Calculated properties

| Crystal | Space group | System | Functional | ΔEf [eV] |
|---|---|---|---|---|
| CaCuSn | No. 157 | neutral V_Sn, 27-atom cell, from the pure elements | PET-OMAD-S (machine-learned potential) | 1.81 |